Computed values

Formula	Symmetry	Theory	Remark	Highest-frequency Γ mode without LO–TO splitting [cm-1]
Ag(O2)F	No. 20	r2SCAN	without LO-TO splitting	1414
Ho7PtI12	R-3	r²SCAN+rVV10	has imaginary modes; without LO-TO splitting	177
gallium triiodide	No. 14	r²SCAN+rVV10	without LO-TO splitting	269
CuRuF5	Imm2	PBEsol+U	has imaginary modes; without LO-TO splitting	610
BaTeSe	Cc	r²SCAN+rVV10	without LO-TO splitting	177
MnScInSe3	No. 63	r²SCAN+rVV10	has imaginary modes; without LO-TO splitting	286
SmMgIn	P-62m	r2SCAN	without LO-TO splitting	262
GaAl2N3	No. 9	r2SCAN	without LO-TO splitting	732
Ba2V2O7	C2/m	r2SCAN	without LO-TO splitting	908
MnP4O11	P21/c	r²SCAN+U	without LO-TO splitting	1340
Ag2Al2SeS3	C2	r2SCAN	without LO-TO splitting	438
rutile tantalum dioxide	-	r2SCAN	has imaginary modes; without LO-TO splitting	699